* Pa2PI2 [P-3m1]: r2SCAN+rVV10 band centre from the Fermi level (filled shells, I 5p) -4.48 eV
* La2FePtO6 [P-1, triclinic]: r2SCAN+U sizes of spin moments (with spin-orbit coupling, Fe) 3.35 μB
* Ba5Ag2Au [C2/c, monoclinic]: DFT (r2SCAN) calculated band gap 0.0 eV
* Na3Ag3Sb2 [R-3m, rhombohedral]: r2SCAN+rVV10 distance to the next valence band 0.00 eV
* MnCo3 [Immm, orthorhombic]: DFT (r2SCAN) bulk modulus 181 GPa
* Ba4AuSe3 [Pmmm, orthorhombic]: r2SCAN+rVV10 electrons per atom (filled shells, Ba 5p) 6.0, band centre from the Fermi level (filled shells, Ba 5p) -14.42 eV, electrons per atom (filled shells, Au 5d) 9.9, band centre from the Fermi level (filled shells, Au 5d) -5.02 eV, electrons per atom (filled shells, Se 4p) 5.4, band centre from the Fermi level (filled shells, Se 4p) -3.32 eV
* MnFeSn4 [I422, tetragonal]: DFT (r2SCAN) resistivity times mean free path along worst axis 26.1 ×10⁻¹⁶ Ω m²
* HfPt6Sn [P4/mmm, tetragonal]: DFT (r2SCAN) colour CIELAB (L*) 79, colour CIELAB (a*) 3, colour CIELAB (b*) -5, colour CIELAB (C*) 6